Computed values

PET-OMAD-S (machine-learned potential) predicts that hexagonal Na3Ba3Sb2Bi [P-62m] (+2.4% shear, axes [11-20] and [0001]) has a strain energy of 1.347 meV atom⁻¹ and a τ_shear of 0.523 GPa. WC predicts that HfZr2GeS8 [C222] has a ΔHf of -1.17 eV/atom. DFT-HSE06 predicts that rhombohedral Fe6Co [R-3m] has a density of states within about 0.2 eV of the Fermi energy of 0.435 states/eV per atom, a spin polarisation near the Fermi level of -57.81 % and a max. atomic spin moment ms of 3.013 Bohr magnetons. DFT-PBEsol predicts that Hf3ZrSb4O2 [Amm2] has a mean atomic volume of 32.0 A^3/atom.